MoC (P-6m2, no. 187), Y solute, rich limits set by the pure elements or spontaneous vacancies, ignoring other compounds by optB86b-vdW on r2SCAN geometries (remark: the same calculation in r2SCAN missed its lab check) -> activation energy for Mo-vacancy-mediated diffusion at equilibrium under Mo-rich conditions, referenced to the most stable site 8.44 eV, activation energy for Mo-vacancy-mediated diffusion at equilibrium under C-rich conditions, referenced to the most stable site 7.98 eV
Mo3Si (Pm-3n, no. 223), Ni solute, rich limits set by the pure elements or spontaneous vacancies, ignoring other compounds by optB86b-vdW on r2SCAN geometries (remark: the same calculation in r2SCAN missed its lab check; this route is in doubt) -> activation energy for Mo-vacancy-mediated diffusion at equilibrium under Mo-rich conditions, referenced to the most stable site 5.09 eV, activation energy for Mo-vacancy-mediated diffusion at equilibrium under Si-rich conditions, referenced to the most stable site 3.31 eV
Mo3Al (Pm-3n, no. 223), Ga solute, rich limits set by the pure elements or spontaneous vacancies, ignoring other compounds by PBEsol on r2SCAN geometries (remark: the same calculation in r2SCAN missed its lab check; this route is in doubt) -> activation energy for Mo-vacancy-mediated diffusion at equilibrium under Mo-rich conditions, referenced to the most stable site 7.66 eV, activation energy for Mo-vacancy-mediated diffusion at equilibrium under Al-rich conditions, referenced to the most stable site 6.07 eV
MoSi2 (I4/mmm, no. 139), Zr solute, rich limits set by the pure elements or spontaneous vacancies, ignoring other compounds by r²SCAN (remark: this method missed its lab check; may not be converged with the cell's size; this route is in doubt) -> activation energy for Mo-vacancy-mediated diffusion at equilibrium under Mo-rich conditions, referenced to the most stable site 10.04 eV, activation energy for Mo-vacancy-mediated diffusion at equilibrium under Si-rich conditions, referenced to the most stable site 8.61 eV
MoP (P-6m2), dissolved Pt, rich limits set by the pure elements or spontaneous vacancies, ignoring other compounds by RPBE on r2SCAN geometries (remark: the same calculation in r2SCAN missed its lab check; this route is in doubt) -> activation energy for Mo-vacancy-mediated diffusion at equilibrium under Mo-rich conditions, referenced to the most stable site 5.86 eV, activation energy for Mo-vacancy-mediated diffusion at equilibrium under P-rich conditions, referenced to the most stable site 4.17 eV